Computed values

crystal  symmetry  theory  calculated least direct gap [eV]
CsCrP2Se4S3  C2  HSE06  2.75